Calculated properties

We ran SevenNet-0 (machine-learned potential) on Nb substituting for V in 1T-VSe2 (P-3m1) (1 in 9) (remark: doubtful: it includes the strain energy of another functional's geometry) and found that its substitution energy is -0.35 eV.
We ran DFT-HSE06 on the (100) surface of BeCd3Te4 (I-42m) (12.5 Å film) and found that its electron affinity is 4.45 eV.
When Na at the Sr position in Sr₂SnO₄ (distrontium stannate) (P4₂/ncm, No. 138) (1 in 8) is calculated with DFT-r2SCAN, the net spin moment of the cell is 1 μB and the largest spin moment on one atom is 0.214 μB.
When Ag₂Ba₂F₂SeTe (P4mm, No. 99) is calculated with DFT-r2SCAN, the lattice constant a is 4.451 Å and the lattice constant c is 9.606 Å.
When Sn at the Mg position in Mg₂Rh₃W (P4/mmm, No. 123) (1 in 8) is calculated with vdW-DF3-opt1, the density of states within about 0.4 eV of the Fermi level is 0.573 states/eV per atom.
We ran DFT-HSE06 on Pb2SnSSe2 (P-3m1) (remark: doubtful) and found that its mean electron mass is 0.13 electron masses.
When Be at the Si position in chalcopyrite zinc silicon diarsenide (1 in 8) is calculated with BEEF-vdW (remark: doubtful: it includes the strain energy of another functional's geometry), the substitution energy is 0.92 eV.
We ran PET-OMAD-S (machine-learned potential) on the (001) face of Pb₃SeSn₂Te₄ (I4/mmm, No. 139) (15.8 Å film) and found that its surface energy is 0.25 J/m².
We ran rev-vdW-DF2 on S₃Ta₄Te₅ (Pm, No. 6) and found that its mean distance from S to its 3 nearest neighbours is 2.465 Å and its mean distance from Te to its 3 nearest neighbours is 2.808 Å.
When a neutral C interstitial in Mo2Cr3Fe (R-3m) (24-atom cell) is calculated with vdW-DF3-opt2, the density of states within about 0.4 eV of the Fermi level is 1.117 states/eV per atom.
When LaCuIrGe2 (I-4m2) is calculated with DFT-r2SCAN, the energy of formation is -0.64 eV per atom.
We ran TM on Te at the Se position (site 3 of 3) in Cu₂CdGeSe₄ (copper cadmium germanium selenide) (Pmn2₁, No. 31) (1 in 16) and found that its computed gap between filled and empty levels is 0.107 eV.
We ran v2-sregTM on a neutral missing Ca atom in Ca₄Pd₃Rh (P4/mmm, No. 123) (32-atom cell) and found that its density of states within about 0.4 eV of the Fermi level is 0.413 states/eV per atom.
We ran DFT-PBEsol on Ge substituting for Al (site 1 of 3) in TaRh4Al5 (P4/mmm) (1 in 20) and found that its substitution energy is 1.59 eV.
When Nb₃Pd (Cmmm, No. 65) is calculated with DFT-HSE06, the computed band gap is 0.00 eV.
When Co₂Fe₉Pt (P4/mmm, No. 123) is calculated with PBEsol+DMFT, the largest lasting moment of a d shell in the paramagnet is 2.173 μB and the largest instantaneous moment of a d shell is 2.543 μB.